At the harmonic transition-state theory on RPBE//rev-vdW-DF2 level, RhH(PF3)4* → Rh(PF3)4* + H* on Rh(111) with 7.6 × 10¹⁴ H atoms/cm² present beforehand (1.57 nm² cell) (remark: may be too fast, as any rise to the separated fragments isn't counted) shows a log10 of the reaction probability per collision from the gas (300 °C, if the layer doesn't block it) of -19.5. According to harmonic transition-state theory on optB88-vdW//rev-vdW-DF2, the dissociation of adsorbed CH3CH(CH3)OH into adsorbed CH3C(CH3)OH and H on Ir(111) at an EtCp precoverage of 1.9 nm⁻² (1.61 nm² cell) (remark: the same calculation in rev-vdW-DF2 missed its lab check on clean surfaces' barriers; any barrier to entering the layer is left out; may be too fast, as any rise to the separated fragments isn't counted) has a log10 of the reaction probability per collision from the gas (300 °C, if the layer doesn't block it) of -3.3. According to harmonic transition-state theory on RPBE//rev-vdW-DF2, the surface reaction Mo(PF3)6(ads) → Mo(PF3)5(ads) + PF3(ads) on NH-covered Mo(110) (6.8 NH per nm²) (1.75 nm² cell) (remark: only an estimate, as no saddle converged; may be too fast, as any rise to the separated fragments isn't counted) has a log10 of the reaction probability per collision from the gas (300 °C, if the layer doesn't block it) of -23.5. At the harmonic transition-state theory on r2SCAN+rVV10//rev-vdW-DF2 level, the reaction Ru(Me-amd)2(CO)2* → Ru(Me-amd)(CO)2* + Me-amd* on Ru(0001) precovered with 12.6 Si per nm² (1.59 nm² cell, Me-amd: N,N'-dimethylacetamidinate) (remark: the same calculation in rev-vdW-DF2 missed its lab check on clean surfaces' barriers; the layer has a lower arrangement that the search missed; the surface itself rearranges; the search may have missed a lower arrangement of the layer; the path may rise further; only an estimate, as no saddle converged; may be too fast, as any rise to the separated fragments isn't counted) shows a log10 of the reaction probability per collision from the gas (300 °C) of 0.0. According to harmonic transition-state theory on RPBE//rev-vdW-DF2, SiH3CH3(ads) → SiH2CH3(ads) + H(ads) on C54 TiSi2(111) (Si termination, CH3 precoverage 10.3 nm⁻²) (1.36 nm² cell) (remark: the layer has a lower arrangement that the search missed; the barrier may be too high, as the path starts above the reactants' lowest state; the surface itself rearranges; counts from the reactant's rearranged layer; may include a further rebuilding of the surface) has a log10 of the reaction probability per collision from the gas (300 °C, if the layer doesn't block it) of -34.1. According to harmonic transition-state theory on r2SCAN+rVV10//rev-vdW-DF2, the reaction SiH3CH3* → SiH2CH3* + H* on Si-terminated TaSi2(10-12) precovered with 7.9 CH3O per nm² (1.53 nm² cell) (remark: the same calculation in rev-vdW-DF2 missed its lab check on clean surfaces' barriers; the layer has a lower arrangement that the search missed; the surface itself rearranges; counts from the reactant's rearranged layer; the top may be too high, as its layer is in a higher form than the reactant's; the search may have missed a lower arrangement of the layer; may include a further rebuilding of the surface; the barrier may be far too high, as the top wasn't joined to the reactant; any barrier to entering the layer is left out; no saddle, as the path falls straight to the products) has a log10 of the reaction probability per collision from the gas (300 °C, if the layer doesn't block it) of -3.4. At the harmonic transition-state theory on RPBE//rev-vdW-DF2 level, the reaction SiH3Cl* → SiH2Cl* + H* on Co/Si-terminated CoSi(100) precovered with 8.5 Cl per nm² (1.17 nm² cell) (remark: the surface itself rearranges) shows a log10 of the reaction probability per collision from the gas (300 °C, if the layer doesn't block it) of -22.1. According to harmonic transition-state theory on r2SCAN+rVV10//rev-vdW-DF2, the reaction Ni(dmap)2* → Ni(dmap)* + dmap* on Al/Ni-terminated NiAl(110) precovered with 1.2 dmap per nm² (1.64 nm² cell, dmap: 1-dimethylamino-2-propoxide) (remark: the same calculation in rev-vdW-DF2 missed its lab check on clean surfaces' barriers; the layer has a lower arrangement that the search missed; the search may have missed a lower arrangement of the layer; any barrier to entering the layer is left out; may be too fast, as any rise to the separated fragments isn't counted; DFT didn't follow the whole path) has a log10 of the reaction probability per collision from the gas (300 °C, if the layer doesn't block it) of 0.0. At the harmonic transition-state theory on r2SCAN+rVV10//rev-vdW-DF2 level, the reaction SiH2I2* → SiH2I* + I* on Si-terminated CoSi2(111) precovered with 3.4 acac per nm² (1.49 nm² cell, acac: acetylacetonate) (remark: the same calculation in rev-vdW-DF2 missed its lab check on clean surfaces' barriers; the layer has a lower arrangement that the search missed; the surface itself rearranges; counts from the reactant's rearranged layer; the top may be too high, as its layer is in a higher form than the reactant's; the barrier may be too low, as DFT didn't follow the whole path; a lower path may have been missed) shows a log10 of the reaction probability per collision from the gas (300 °C, if the layer doesn't block it) of -13.2.